Computed values

| crystal | space group | system | theory | remark | χ (semilocal DFT) [eV] | ionization potential (semilocal DFT) [eV] | measured |
|---|---|---|---|---|---|---|---|
| BaTa2O6(0001) slab | P-31m | - | r2SCAN+rVV10 | about 2.6 eV more on a face of like energy | -0.19 | 4.67 | - |
| monoclinic Sr2ScSbO6(001) slab | - | - | DFT (r2SCAN) | from the mean of two faces 1.7 eV apart | 0.64 | 5.25 | - |
| CrGeSbO6(110) slab | P4_2nm | - | r2SCAN+U+rVV10 | - | 5.25 | 7.73 | - |
| zinc-blende InAs | F-43m | (110) surface | r2SCAN+rVV10 | - | 4.75 | 5.03 | electron affinity 4.9 eV (single crystal, (110) face, photoelectric threshold minus gap), ionisation energy 5.37 eV (single crystal, (110) face, 1x1 surface) |